Simulation summary

the Σ9 (114)[1-10] symmetric tilt grain boundary in bcc W (pulled along its normal at 0 K with the lateral lattice held, 34-site bicrystal 4.5 Å across at its narrowest with boundaries 13 Å apart, 520 eV cutoff, strain counted from the clean bicrystal's length, tension positive) was studied in DFT-r2SCAN (remark: not fully relaxed), where its axial stress at an applied strain of 14.25% equals 20.9 GPa and its axial stress at an applied strain of 15% equals 22.0 GPa.